Calculated properties

formula  symmetry  theory  ΔE$_{f}$ [eV per atom]  observed
Mo2 O12 Pd1 Rh3  Cmm2, #35  r2SCAN+U  -1.35  -
ScCo4Cd  F-43m  r2SCAN  -0.11  -
Cr2 O10 Ti1 V2  Pm, #6  r2SCAN+U  -2.54  -
Ca1 Pt5  P6/mmm, #191  r2SCAN  -0.59  -
litharge-type SnO  -  PBE0  -1.22  formation enthalpy = -68.4 kcal/mol (single crystal, 298 K)
Ca1 Mg1 Si1  Pnma, #62  r2SCAN  -0.51  -
Cu2 Pd3  I4/mmm, #139  r2SCAN  -0.09  -
Cu1 O3 Si1  Pmma, #51  r2SCAN+U  -2.16  -